- RhCuF8 [#44]: LDA mean atomic volume 11.5 Å³ per atom
- TiHfCN [#123], neutral vacancy on the Hf sublattice, biaxial ε∥ = -1%, (001) plane in the ordered lattice's basis, cell size 32 atoms: GGA-PBEsol average outward displacement of the defect's nearest neighbors 0.047 angstrom, maximum atomic displacement in the host lattice 0.097 angstrom
- anhydrite (calcium sulfate), (1 0 0) slab, 10.5 Å slab: PBE0@PBE calculated energy band gap 8.24 eV
- MgCdCl4 [#12], substitutional Li impurity at the Cd site, 1 of 6 replaced: PBE+D3(BJ) length of lattice vector a 11.82 angstrom, b lattice parameter 3.695 angstrom, unit-cell edge length c 6.493 angstrom, average bond length at the dopant site (6 nearest neighbors) 2.560 angstrom, relative change in mean atomic volume -2.053 %